Calculated properties

## tetragonal CdZnS2 in P-4m2, #115
HSE06 results
computed E_g (direct): 2.55 eV
computed band gap with SOC: 2.53 eV

## hexagonal SrGa5(21-31) surface in P6/mmm, #191
r²SCAN+rVV10 results
WF: 3.78 eV

## orthorhombic Th3Si2S in Immm, #71
r2SCAN results
bulk modulus B: 98 GPa

## orthorhombic LaBO3, ion: O, by: vacancy, directions: 3
r²SCAN (on a learned potential's structures, which DFT didn't relax again where its forces were small, with any size correction from that potential's own relaxations) results
3D O vacancy migration barrier: 1.43 eV